Calculated properties

- SnCd₄SiO₈ (C2/m, No. 12): SevenNet-0 (machine-learned potential) bulk modulus K 129 GPa
- Sn₃SSe₂ (P3̄m1, No. 164), (101̄0) surface plane, 14.4 Å film: MACE-MPA-0 (machine-learned potential) surface energy per unit area 0.17 J/m2
- Ta2CSe (Imm2), (010) surface, 6.4 Å film: LDA DOS within ~0.2 eV of E_F 0.346 states/eV per atom
- full-Heusler Co₂FeGe, Co-site Ni, 1 in 16: SCAN DOS within ~0.4 eV of E_F 0.304 states/eV per atom, spin polarisation in the vicinity of the Fermi level 1.13 %, total magnetization of the cell 47.83 Bohr magnetons, largest single-site spin moment (m_max) 3.110 Bohr magnetons
- SnPbSe₂Te (R3m, No. 160), neutral missing Te atom, 35-atom cell: rVV10 average outward relaxation of the first-neighbor shell around the defect 0.259 Å, largest atomic shift in the host crystal 0.260 Å
- GeSi₉ (I4̄, No. 82), neutral missing Ge atom, 40-atom cell: PBEsol average outward relaxation of the first-neighbor shell around the defect -0.366 Å, largest atomic shift in the host crystal 0.393 Å
- pyrite-type magnesium ditelluride (Pa3̄, No. 205), Te-site I, 1 in 16: SevenNet-l3i5 (machine-learned potential) substitutional energy -0.13 eV
- GaInS₂ (R3m, No. 160), free-standing 2D crystal, 2 layers: PBE+D3(BJ) cleavage energy E_cl 0.30 J/m2
- PtAsCu₆ (Fm3̄m, No. 225), Pt-site Cd, 1 in 4: PET-OMat-S (machine-learned potential) substitutional energy 1.22 eV
- PtTaS₄, free-standing 2D crystal: WC (remark: doubtful: it includes the strain energy of another functional's geometry) mixing energy relative to isostructural TaS₂ and PtS₂ sheets 132.8 meV/atom
- bismuth oxyselenide (Bi₂O₂Se) (I4/mmm, No. 139), neutral missing Bi atom, 25-atom cell, from the pure elements: LDA (remark: doubtful: it includes the strain energy of another functional's geometry) energy of formation 5.25 eV
- ReMo₂ (Fmmm, No. 69), (001) surface plane, 19.9 Å film: PBEsol average nearest-neighbor distance 2.658 Å, z_max − z_min of the slab's atomic positions 17.48 Å, min. internuclear distance 2.614 Å